low-cristobalite SiO₂(101) carrying 4.9 single silanol (≡Si–OH) sites per nm², etch step (*O)3Si(OH) + H2O(g) → (*O)2Si(OH)2 + *OH (H2O breaking the Si-O back bond, with a neighbouring group of the surface as the proton's relay), 1.63 nm² cell by transition-state theory on RPBE//r²SCAN+rVV10 (remark: r2SCAN+rVV10 missed its lab check on barriers; a higher saddle may lie on the way; a lower path may exist) → log10 of the rate of crossing the barrier in s⁻¹ (from the gas at 1 Torr, per free site, 25 °C) -37.0, log10 of the rate of crossing the barrier in s⁻¹ (from the gas at 1 Torr, per free site, 250 °C) -20.7, log10 of the rate of crossing the barrier in s⁻¹ (from the gas at 1 Torr, per free site, 600 °C) -11.9, log10 of the rate constant of crossing the barrier in s⁻¹ (from the adsorbed state, 25 °C) -31.7, log10 of the rate constant of crossing the barrier in s⁻¹ (from the adsorbed state, 250 °C) -13.1, log10 of the rate constant of crossing the barrier in s⁻¹ (from the adsorbed state, 600 °C) -3.2
clean Ge(001)-2×1, strained by +1.5% in its plane, reaction PH3(g) → PH2* + H* (dissociative adsorption) at the two atoms of one dimer (bare Ge and bare Ge), 2.64 nm² cell by transition-state theory on RPBE//r²SCAN+rVV10 (remark: r2SCAN+rVV10 missed its lab check on barriers) → log10 of the rate of crossing the barrier in s⁻¹ (from the gas at 1 Torr, per free site, 300 °C) -1.8, log10 of the rate of crossing the barrier in s⁻¹ (from the gas at 1 Torr, per free site, 400 °C) -1.2, log10 of the rate of crossing the barrier in s⁻¹ (from the gas at 1 Torr, per free site, 500 °C) -0.8, log10 of the rate constant of crossing the barrier in s⁻¹ (from the adsorbed state, 300 °C) 5.7, log10 of the rate constant of crossing the barrier in s⁻¹ (from the adsorbed state, 400 °C) 6.7, log10 of the rate constant of crossing the barrier in s⁻¹ (from the adsorbed state, 500 °C) 7.4
β-Si₃N₄(0001) with mixed NH₂ (6.0 per nm²) and NH (6.0 per nm²) termination, reaction N-H* + SiI4 → N-SiI3* + HI (first ligand exchange), 1.50 nm² cell by transition-state theory on RPBE//r²SCAN+rVV10 (remark: r2SCAN+rVV10 missed its lab check on barriers; a lower path may exist) → log10 of the rate of crossing the barrier in s⁻¹ (from the gas at 1 Torr, per free site, 100 °C) -27.0, log10 of the rate of crossing the barrier in s⁻¹ (from the gas at 1 Torr, per free site, 200 °C) -21.5, log10 of the rate of crossing the barrier in s⁻¹ (from the gas at 1 Torr, per free site, 300 °C) -17.9, log10 of the rate of crossing the barrier in s⁻¹ (from the gas at 1 Torr, per free site, 400 °C) -15.3
bare anatase TiO₂ (101) slab, etch step SF6(g) → F (on 1 Ti) + SF5 (on 1 O) (SF6 breaking its S-F bond), 1.16 nm² cell by transition-state theory on rev-vdW-DF2//r²SCAN+rVV10 (remark: not checked against measurements) → log10 of the rate of crossing the barrier in s⁻¹ (from the gas at 1 Torr, per free site, 25 °C) -31.9, log10 of the rate of crossing the barrier in s⁻¹ (from the gas at 1 Torr, per free site, 250 °C) -17.0, log10 of the rate of crossing the barrier in s⁻¹ (from the gas at 1 Torr, per free site, 600 °C) -8.9, log10 of the rate constant of crossing the barrier in s⁻¹ (from the adsorbed state, 25 °C) -24.6, log10 of the rate constant of crossing the barrier in s⁻¹ (from the adsorbed state, 250 °C) -8.6
Si(111), with one H on each top Si atom, etch step (*Si)SiH2(OH) + HCl(g) → *SiH + SiH2Cl(OH)(g) (HCl breaking the last Si-Si back bond), 1.15 nm² cell by transition-state theory on rev-vdW-DF2//r²SCAN+rVV10 (remark: r2SCAN+rVV10 missed its lab check on barriers) → log10 of the rate of crossing the barrier in s⁻¹ (from the gas at 1 Torr, per free site, 25 °C) -14.8, log10 of the rate of crossing the barrier in s⁻¹ (from the gas at 1 Torr, per free site, 250 °C) -7.5, log10 of the rate of crossing the barrier in s⁻¹ (from the gas at 1 Torr, per free site, 600 °C) -3.6, log10 of the rate constant of crossing the barrier in s⁻¹ (from the adsorbed state, 25 °C) -9.9, log10 of the rate constant of crossing the barrier in s⁻¹ (from the adsorbed state, 250 °C) -0.7, log10 of the rate constant of crossing the barrier in s⁻¹ (from the adsorbed state, 600 °C) 4.2
H/Si(001)-(2×1), H-covered everywhere but the reaction site, reaction GeCl4(g) → GeCl3* + Cl* (dissociative adsorption; GeCl3 goes to the Si atom and Cl to the Ge atom) at neighbouring atoms of two dimers in one row (bare Si and bare Ge), 2.36 nm² cell by transition-state theory on RPBE//r²SCAN+rVV10 (remark: r2SCAN+rVV10 missed its lab check on barriers; a lower path may exist) → log10 of the rate of crossing the barrier in s⁻¹ (from the gas at 1 Torr, per free site, 400 °C) -3.6, log10 of the rate of crossing the barrier in s⁻¹ (from the gas at 1 Torr, per free site, 600 °C) -2.3, log10 of the rate of crossing the barrier in s⁻¹ (from the gas at 1 Torr, per free site, 800 °C) -1.4, log10 of the rate of crossing the barrier in s⁻¹ (from the gas at 1 Torr, per free site, 1000 °C) -0.8
4H-SiC(0001), with one F on each top Si atom, etch step (*C)3SiF + H(g) → (*C)2SiHF + *C• (H• breaking the Si-C back bond, from the Si side), 0.98 nm² cell by transition-state theory on HSE06-D3(BJ)//r²SCAN+rVV10 with a ωB97M-V cluster correction (remark: r2SCAN+rVV10 missed its lab check on barriers; a higher saddle may lie on the way; a lower path may exist; on the hexagonally stacked one of this polytype's two terraces; semilocal DFT tends to lower or remove radicals' barriers) → log10 of the rate of crossing the barrier in s⁻¹ (from the gas at 1 Torr, per free site, 25 °C) -16.9, log10 of the rate of crossing the barrier in s⁻¹ (from the gas at 1 Torr, per free site, 250 °C) -7.6, log10 of the rate of crossing the barrier in s⁻¹ (from the gas at 1 Torr, per free site, 600 °C) -2.6
α-AlF₃(011̄2) with an added AlF₃ monomer, ligand transfer F* + SiCl4 → Cl* + SiFCl3, which hands Cl to the added Al atom (originally bonded to 5 F; already with 1 Cl in place of as many F), 1.92 nm² cell by transition-state theory on rev-vdW-DF2//r²SCAN+rVV10 (remark: r2SCAN+rVV10 missed its lab check on barriers; a lower path may exist; the barrier may be largely the molecule's release from another site) → log10 of the rate of crossing the barrier in s⁻¹ (from the gas at 1 Torr, per free site, 150 °C) -7.5, log10 of the rate of crossing the barrier in s⁻¹ (from the gas at 1 Torr, per free site, 250 °C) -5.8, log10 of the rate of crossing the barrier in s⁻¹ (from the gas at 1 Torr, per free site, 350 °C) -4.5, log10 of the rate constant of crossing the barrier in s⁻¹ (from the adsorbed state, 150 °C) -1.3, log10 of the rate constant of crossing the barrier in s⁻¹ (from the adsorbed state, 250 °C) 1.4, log10 of the rate constant of crossing the barrier in s⁻¹ (from the adsorbed state, 350 °C) 3.2